Computed values

Q: What does rSCAN give for RbNa2H3 (Immm) (+1.5% uniaxial strain along [001])?
A: The total energy per atom referenced to zero strain is 0.276 meV per atom and the uniaxial stress (+ tensile, − compressive) is 0.466 GPa.

Task: estimate the DFT (r2SCAN) result for In2Al4P3As3 (P3m1) (+1% biaxial strain in the (0001) plane).
Answer: total energy per atom referenced to zero strain 2.348 meV per atom and average of the two in-plane principal stresses (tension taken as positive) 1.584 GPa

Q: What does DFT (LDA) give for t-hafnium(IV) oxide (+4.5% strain along the [001] axis, no transverse cell relaxation)?
A: The total energy per atom referenced to zero strain is 20.92 meV per atom and the uniaxial stress (+ tensile, − compressive) is 13.13 GPa.

Task: estimate the EAM (force field) result for β1-Cu3Al (Fm-3m) (+2% uniaxial strain along [001], other dimensions held).
Answer: total energy per atom referenced to zero strain 1.904 meV per atom and uniaxial stress (+ tensile, − compressive) 2.219 GPa

Task: estimate the rev-vdW-DF2 result for K2ThBr6 (P-31m) (under uniaxial strain of +2% in the [11-20] direction).
Answer: total energy per atom referenced to zero strain 0.551 meV per atom and uniaxial stress (+ tensile, − compressive) 0.261 GPa

Q: What does CHGNet 0.3.0+D3(BJ) (machine-learned potential) give for MgBe2SeS2 (Cc) (+2.4% uniaxial strain along [001], other dimensions held)?
A: The total energy per atom referenced to zero strain is 2.986 meV per atom and the uniaxial stress (+ tensile, − compressive) is 2.190 GPa.

Task: estimate the DFT-PBEsol result for LT-zirconium(IV) molybdate (under uniaxial strain of +1% in the [001] direction).
Answer: total energy per atom referenced to zero strain 0.489 meV per atom and uniaxial stress (+ tensile, − compressive) 0.867 GPa

Q: What does SevenNet-l3i5 (machine-learned potential) give for Hf2GeN (P6_3/mmc) ((0001)-plane biaxial strain: +1.2%)?
A: The total energy per atom referenced to zero strain is 2.908 meV per atom and the average of the two in-plane principal stresses (tension taken as positive) is 2.536 GPa.